First-principles data

formula & symmetry & system & theory & remark & result & expt. \\
\hline
Na4ZrSnSe6 & P1 & - & MACE-MPA-0 (machine-learned potential) & - & θD from elastic constants 199.5 K & - \\
MgCd3Zn2O6 & P3m1 & - & r2SCAN & - & a-axis length 3.396 Å; c-axis length 16.90 Å & - \\
PtNi3Al4 & P4/mmm & (110) surface, 6.1 Å film & r²SCAN+rVV10 & - & average DOS within approximately ±0.2 eV of the Fermi level 0.441 states/eV per atom & - \\
alpha-SnO & - & 2D form, 2-layer-thick film & PBEsol & - & conduction band minimum below the vacuum level 3.52 eV & SnO (P4/nmm): electron affinity 3.8 eV (printed film about 4 nm thick, UPS) \\
Cd4Hg2S3Se3 & P3m1 & gallium replacing mercury (Ga_Hg) (next to 4 S), 16.7% Ga substitution & PBE & - & a-axis length 4.308 Å; c-axis length 20.97 Å; mean dopant-site bond length (CN = 4) 2.366 Å; ΔV_atom/V_atom -0.537 % & - \\
In3Ga4AlSe8 & P3m1 & - & PBE+D3(BJ) & - & formation energy -0.52 eV atom⁻¹ & - \\
W3MoS8 & P-6m2 & indium replacing tungsten (In_W) (site 2 of 2), 1 in every 12 substituted & PBE+D3(BJ) & - & a-axis length 3.187 Å; c-axis length 24.13 Å; mean dopant-site bond length (CN = 6) 2.531 Å; ΔV_atom/V_atom 1.649 % & - \\
SnGeSi14 & R3 & - & WC & doubtful: it includes the strain energy of another functional's geometry & formation energy 0.15 eV atom⁻¹ & - \\